| formula | space group | case | method | remark | result |
|---|---|---|---|---|---|
| GaAl2B3N3P3 | P31m | neutral V_{P} defect, 36-atom simulation cell | PBE+D3(BJ) | - | net spin moment of the cell 0.967 μB; largest spin moment on one atom 0.090 μB |
| BiSbI6 | R-3 | - | PBE+D3 | doubtful: it includes the strain energy of another functional's geometry | energy of mixing from BiI3 and SbI3 in the R-3 structure 0.369 meV/atom |
| intermetallic Li2AuGa | F-43m | Si_{Ga} defect, 1 of 8 replaced | vdW-DF-cx | doubtful: it includes the strain energy of another functional's geometry | substitution energy 0.13 eV |
| Ga3NAs2 (11-20) | P3m1 | 5.6 Å thick | PET-MAD-S 1.6 (machine-learned potential) | - | surface energy 0.47 J/m2 |
| scandium gallium aluminum nitride (Sc2GaAl2N5) | Imm2 | - | GGA-PBEsol | - | density 3.906 g/cm³; mean distance to the nearest neighbour 1.945 Å; lattice constant a 3.236 Å; lattice constant b 16.52 Å; lattice constant c 4.512 Å; mean distance from Sc to its 4 nearest neighbours 2.073 Å |
| TiSiN2O (010) | Cc | 8.7 Å thick | TPSS | - | calculated smallest direct gap 1.833 eV |
| SnWO5 | Cm | - | GGA-PBEsol | - | lattice constant a 12.48 Å; lattice constant b 7.152 Å; lattice constant c 7.154 Å; density 7.122 g/cm³; mean distance to the nearest neighbour 1.920 Å; β of the conventional cell 123.0 ° |
| In4GaPAs4 | Imm2 | - | SevenNet-0 (machine-learned potential) | - | bulk modulus 47 GPa |